{"formula": "Ru2Si", "sg": "Pnma", "xc": "DFT-HSE06", "remark": "doubtful: it includes the strain energy of another functional's geometry", "ΔEf [eV per atom]": -0.51}
{"formula": "Sc₂SbBi", "sg": "Pbcm", "case": "Ge-for-Bi substitution, 1 of 8 replaced", "xc": "DFT-r2SCAN", "substitutional energy [eV]": 0.56}
{"formula": "GeSi₆C", "sg": "Amm2", "case": "Sb-for-Ge substitution, 1 of 4 replaced", "xc": "DFT-PBEsol", "substitutional energy [eV]": 0.78}
{"formula": "Ba2VS4", "sg": "I4/mmm", "case": "(001) surface, 15.6 Å film", "xc": "PBEsol+DMFT", "largest local d moment surviving at long times in the paramagnet [Bohr magnetons]": 0.849, "largest instantaneous d-shell magnetic moment [Bohr magnetons]": 1.905, "quasiparticle mass enhancement 1/Z": 1.718}
{"formula": "CaBi₂HfO₆", "sg": "R3", "case": "Sb-for-Bi substitution (site 2 of 2), 1 of 6 replaced", "xc": "HSEsol", "calculated largest energy gap near the Fermi level [eV]": 3.953, "calculated ε(lowest unoccupied) − ε(highest occupied) [eV]": 3.953}
{"formula": "HfZrRuCo", "sg": "F4̄3m", "xc": "DFT-r2SCAN", "ΔEf [eV per atom]": -0.58}
{"formula": "MoCoNi2Si5", "sg": "I-4m2", "case": "neutral Ni-on-Co antisite, 45-atom cell", "xc": "AM05", "D(E) averaged from about 0.4 eV below to about 0.4 eV above EF [states/eV per atom]": 0.459}
{"formula": "BeHg2Te3", "sg": "Cmc21", "case": "(100) surface, 13.1 Å film", "xc": "MACE-MPA-0 (machine-learned potential)", "γ_surf [J/m2]": 0.08}
{"formula": "Si₅C₇", "sg": "Pm", "case": "Al-for-Si substitution (site 5 of 5), 1 of 20 replaced", "xc": "r2SCAN+D3(BJ)", "remark": "doubtful", "substitutional energy [eV]": 1.23}
{"formula": "AuCuSn2", "sg": "R-3", "case": "(11-20) surface, 11.0 Å film", "xc": "HSE12s", "calculated Eg [eV]": 0.00}
{"formula": "Mg2Tl", "sg": "P-62m", "case": "(10-10) surface, 14.1 Å film", "xc": "HSEsol", "remark": "doubtful: it includes the strain energy of another functional's geometry", "γ_surf [J/m2]": 0.71}
{"formula": "cesium bromide", "case": "(10-10) film, t ≈ 13 Å, outermost Cs atoms replaced with Tl", "xc": "HSEsol", "electron affinity (EA) [eV]": 1.95}
{"formula": "BaCu₂Al", "case": "(11-20) film, thickness ≈ 13 Å, indices referred to the ordered cell", "xc": "DFT-PBEsol", "unit-cell edge length a [Å]": 6.137, "unit cell dimension b [Å]": 7.405, "average nearest-neighbor distance [Å]": 2.624, "separation of the outermost nuclei along the surface normal [Å]": 11.46}
{"formula": "ScIn3AlN5", "sg": "Imm2", "xc": "MACE-MPA-0 (machine-learned potential)", "min. optical phonon freq. at Γ (imag. as negative) [1/cm]": 79.09}
{"formula": "MnCoPt6Pd2Ni2", "sg": "Pm", "xc": "DFT-r2SCAN", "D(E) averaged from about 0.4 eV below to about 0.4 eV above EF [states/eV per atom]": 0.808, "spin polarisation near the Fermi level [%]": -31.73, "maximum spin magnetic moment on a single atom [Bohr magnetons]": 4.084}
{"formula": "Mg₂IrZn₂", "sg": "C2/c", "xc": "DFT-PBEsol", "D(E) averaged from about 0.4 eV below to about 0.4 eV above EF [states/eV per atom]": 0.341}
{"formula": "Au₄Al₃", "sg": "I4/mmm", "case": "(110)-oriented surface, 12.2-Å-thick slab", "xc": "optB86b-vdW", "calculated Eg [eV]": 0.00}
{"formula": "Zr₃Ti₃GaSb₂", "sg": "P6̄2m", "case": "Pb-for-Sb substitution, 1 of 6 replaced", "xc": "r2SCAN+SOC", "D(E) averaged from about 0.4 eV below to about 0.4 eV above EF [states/eV per atom]": 0.576}
{"formula": "FrVTe₂", "sg": "C2/c", "case": "(001)-oriented surface, 5.6-Å-thick slab", "xc": "DFT-HSE06", "magnetic moment [μB/atom]": 0.50}
{"formula": "RhAsTe", "sg": "Pca2₁", "xc": "DFT-PBEsol", "min. optical phonon freq. at Γ (imag. as negative) [1/cm]": 102.0}
{"formula": "CaMgYZn", "sg": "F4̄3m", "xc": "SevenNet-l3i5 (machine-learned potential)", "remark": "without LO-TO splitting", "maximum zone-center phonon frequency (no LO-TO splitting) [1/cm]": 185}
{"formula": "ordered In₁.₅Ga₁.₅N₂As", "sg": "Cm", "case": "neutral Ga-on-In antisite (next to 1 N), 36-atom host supercell, chemical potentials taken from the elemental phases", "xc": "DFT-HSE06", "remark": "doubtful: it includes the strain energy of another functional's geometry", "E_form [eV]": -1.06}
{"formula": "CuCo2As2O8", "sg": "P-1", "case": "(001) surface, 18.7 Å film", "xc": "DFT-r2SCAN", "valence band maximum below the vacuum level [eV]": 6.50}
{"formula": "MgV2O4", "sg": "I41/amd", "case": "Al substituting for Mg, 1 in 4", "xc": "DFT-r2SCAN", "remark": "not the ground state", "substitutional energy [eV]": -0.34}